DFT results

Calculations on Ba2AlNbO6 (Fm-3m) (+3% uniaxial strain along [111]) with HSE06+BSE yield an EB of the lowest-lying direct exciton of 0.750 eV and a RI at 589 nm (incl. excitons) of 2.267.

Calculations on chloromagnesite (MgCl₂) (+5.4% shear strain between [1-100] and [11-20]) with HSE06+BSE yield an EB of the lowest-lying direct exciton of 0.648 eV, a photon energy of the first optically allowed exciton resonance of 6.347 eV and a RI at 589 nm (incl. excitons) of 1.828. In the lab, unstrained MgCl2 (R-3m) shows a refractive index of 1.59 (298 K).

Calculations on LiGeTaO₅ (C2/c) with HSE06+BSE yield an EB of the lowest-lying direct exciton of 0.788 eV, a photon energy of the first optically allowed exciton resonance of 4.500 eV and a RI at 589 nm (incl. excitons) of 2.033.

Calculations on SnZnF₆ (Fm-3m) with HSE06+BSE yield an EB of the lowest-lying direct exciton of 1.179 eV and a RI at 589 nm (incl. excitons) of 1.502.